Computed values

Within r²SCAN+rVV10, the etch step *AlCl + HCl(g) → *AlCl-Cl + H (on 1 Cl) (HCl splitting its H-Cl bond; once the site has reacted with 1 HCl) on bare a-Al2O3 (initial Al coordination: O at 1.71, O at 1.79, O at 1.82, Cl at 2.11 Å, lateral cell area 1.11 nm²) (remark: one patch of a glass that a learned potential made) is found to have a Al-Cl distance at the transition state (a bond that the reaction forms) of 2.58 Å and a Cl-H distance at the transition state (a bond that the reaction breaks) of 1.39 Å.

The etch step *AlCl + HCl(g) → *AlCl-Cl + H (on 1 N), where Cl is shared with Al (HCl splitting its H-Cl bond; once the site has reacted with 1 HCl) on pristine AlN(10-10) (lateral cell size: 0.93 nm²) was studied in r²SCAN+rVV10 (remark: the molecule first splits at other atoms; the saddle covers only a later part of the step), where its Al-Cl distance at the transition state (a bond that the reaction forms) equals 2.53 Å and its Cl-H distance at the transition state (a bond that the reaction breaks) equals 2.95 Å.